Simulation summary

Calculations on a periodically ordered alloy containing 1 Sb_P per 8 P lattice sites in indium(III) phosphide (F-43m) (neutral In8P7Sb supercell, space group F-43m, uniaxial tension along [111], all other stress components relaxed) with r2SCAN yield a strain energy (at 1% tensile strain) of 0.9 meV/atom, a strain energy (at 2.5% tensile strain) of 5.4 meV/atom, a strain energy (at 5% tensile strain) of 21.2 meV/atom, a strain energy (at 7.5% tensile strain) of 46.5 meV/atom, a strain energy (at 10% tensile strain) of 80.0 meV/atom and a strain energy (at 12.5% tensile strain) of 119.9 meV/atom.
Calculations on scandium trialuminide (Pm-3m) (Cu₃Au-type, simple shear on the (001) plane in the [100] direction, other stress components relaxed) with r2SCAN (remark: past the first instability in r2SCAN) yield a strain energy (at 24.5% shear strain) of 179.7 meV/atom, a strain energy (at 28% shear strain) of 217.5 meV/atom and a strain energy (at 29.8% shear strain) of 235.9 meV/atom.
With r2SCAN, we obtain for VN (Fm-3m) (in tension along [110], other stresses relaxed) (remark: in r2SCAN the structure is unstable, or nearly so, even before it's strained) a strain energy (at 15% tensile strain) of 138.3 meV/atom, a strain energy (at 17.5% tensile strain) of 180.9 meV/atom, a strain energy (at 20% tensile strain) of 229.4 meV/atom, a strain energy (at 22.5% tensile strain) of 282.9 meV/atom, a strain energy (at 25% tensile strain) of 340.4 meV/atom and a strain energy (at 27.5% tensile strain) of 401.1 meV/atom.
With r2SCAN, we obtain for palladium monosilicide (Pnma) (structure type MnP, b < a < c, shear plane (010), shear direction [100], all other σij = 0) a strain energy (at 1.4% shear strain) of 0.7 meV/atom, a strain energy (at 3.5% shear strain) of 4.6 meV/atom, a strain energy (at 7% shear strain) of 17.8 meV/atom, a strain energy (at 10.5% shear strain) of 38.0 meV/atom, a strain energy (at 14% shear strain) of 63.3 meV/atom and a strain energy (at 17.5% shear strain) of 90.7 meV/atom.
Calculations on AlSb (F-43m) (in tension along [110], other stresses relaxed) with r2SCAN yield a strain energy (at 15% tensile strain) of 134.2 meV/atom, a strain energy (at 17.5% tensile strain) of 173.7 meV/atom, a strain energy (at 20% tensile strain) of 215.6 meV/atom, a strain energy (at 22.5% tensile strain) of 258.5 meV/atom, a strain energy (at 25% tensile strain) of 301.0 meV/atom and a strain energy (at 27.5% tensile strain) of 342.0 meV/atom.
Calculations on gallia (R-3c) (corundum phase, relaxed shear deformation on the (0001) plane in the [1-100] direction) with r2SCAN yield a strain energy (at 1.4% shear strain) of 0.5 meV/atom, a strain energy (at 3.5% shear strain) of 3.1 meV/atom, a strain energy (at 7% shear strain) of 12.0 meV/atom, a strain energy (at 10.5% shear strain) of 25.7 meV/atom, a strain energy (at 14% shear strain) of 43.0 meV/atom and a strain energy (at 14.9% shear strain) of 47.4 meV/atom.
Calculations on titanium disilicide (Fddd) (C54 structure with b < a < c, compressed along [100] under uniaxial stress) with r2SCAN (remark: past the first instability in r2SCAN) yield a strain energy (at 12% compressive strain) of 289.7 meV/atom, a strain energy (at 14% compressive strain) of 415.8 meV/atom, a strain energy (at 14.8% compressive strain) of 473.4 meV/atom and a strain energy (at 15% compressive strain) of 488.3 meV/atom.
With r2SCAN, we obtain for silicon dioxide (P41212) (low cristobalite, [110] uniaxial tensile loading, transverse and shear stresses relaxed) (remark: the structure may change to another form before the highest stress; past the first instability in r2SCAN) a strain energy (at 37.5% tensile strain) of 572.2 meV/atom, a strain energy (at 40% tensile strain) of 667.6 meV/atom, a strain energy (at 42.5% tensile strain) of 770.2 meV/atom, a strain energy (at 45% tensile strain) of 879.9 meV/atom, a strain energy (at 47.5% tensile strain) of 996.3 meV/atom and a strain energy (at 50% tensile strain) of 1118.7 meV/atom.
With r2SCAN, we obtain for a periodically ordered alloy containing 1 Mn_Ga per 8 Ga lattice sites in gallium(III) arsenide (F-43m) (F-43m Ga7MnAs8 cell, zero net charge, (111)[11-2] shear deformation with all other strains free to relax) a strain energy (at 1.4% shear strain) of 0.4 meV/atom, a strain energy (at 3.5% shear strain) of 2.5 meV/atom, a strain energy (at 7% shear strain) of 9.5 meV/atom, a strain energy (at 10.5% shear strain) of 20.6 meV/atom, a strain energy (at 14% shear strain) of 35.5 meV/atom and a strain energy (at 17.5% shear strain) of 54.0 meV/atom.
With r2SCAN, we obtain for nickel disilicide (Fm-3m) (fluorite structure, (111)[11-2] shear, other stress components relaxed) a strain energy (at 1.4% shear strain) of 0.3 meV/atom, a strain energy (at 3.5% shear strain) of 2.0 meV/atom, a strain energy (at 7% shear strain) of 7.8 meV/atom, a strain energy (at 10.5% shear strain) of 17.9 meV/atom, a strain energy (at 14% shear strain) of 33.0 meV/atom and a strain energy (at 17.5% shear strain) of 55.2 meV/atom.